formula & space group & functional & result \\
\hline
Y8Ge3PSe3 & R-3m & r²SCAN+rVV10 & field gradient Vzz (Ge) 1.92 ×10²¹ V/m²; field gradient's asymmetry (Ge) 0.06; quadrupole coupling size (Ge) 9.09 MHz; highest NQR line (Ge) 1.51 MHz; field gradient Vzz (P) 0.72 ×10²¹ V/m²; field gradient's asymmetry (P) 0.00 \\
FeNi2Cu & I4/mmm & r2SCAN & field gradient Vzz (Cu) -0.88 ×10²¹ V/m²; field gradient's asymmetry (Cu) 0.00; quadrupole coupling size (Cu) 4.70 MHz; highest NQR line (Cu) 2.35 MHz \\
ZnBiF6 & P-31c & r2SCAN & field gradient Vzz (Bi) -4.97 ×10²¹ V/m²; field gradient's asymmetry (Bi) 0.00; quadrupole coupling size (Bi) 50.7 MHz; highest NQR line (Bi) 8.45 MHz; field gradient Vzz (Zn) -1.69 ×10²¹ V/m²; field gradient's asymmetry (Zn) 0.00 \\
Na5CuF8 & Cmmm & r2SCAN & field gradient Vzz (Cu) 2.49 ×10²¹ V/m²; field gradient's asymmetry (Cu) 0.13; quadrupole coupling size (Cu) 13.3 MHz; highest NQR line (Cu) 6.65 MHz \\